DFT results

transition-state theory on r²SCAN+rVV10 gives a single adatom of Ru on Cu(111) with one quarter of its top-layer sites taken by In (remark: not checked against measurements; functionals disagree on its spin; the added element's arrangement is assumed) a single-path hopping rate in the most favourable direction at 25 °C of 7.0 s⁻¹, a single-path hopping rate in the most favourable direction at 100 °C of 1500 s⁻¹, a single-path hopping rate in the most favourable direction at 250 °C of 640000 s⁻¹ and a single-path hopping rate in the most favourable direction at 400 °C of 1.9e+07 s⁻¹.
transition-state theory on PBEsol predicts that a single adatom of Cu on Ru(0001) with one quarter of its top-layer sites taken by Si (remark: not checked against measurements; the added element's arrangement is assumed) has a single-path hopping rate in the most favourable direction at 25 °C of 9.8e+08 s⁻¹, a single-path hopping rate in the most favourable direction at 100 °C of 4.6e+09 s⁻¹, a single-path hopping rate in the most favourable direction at 250 °C of 2.6e+10 s⁻¹ and a single-path hopping rate in the most favourable direction at 400 °C of 7e+10 s⁻¹.